Calculated properties

Compound	Functional	Valence-band offset (film minus the substrate) [eV]	Conduction-band offset (film minus the substrate) [eV]
tetragonal AgInS2 (101) on top of orthorhombic BaSiO3 (001)	r2SCAN+rVV10 with HSE06 band edges	2.37	-2.64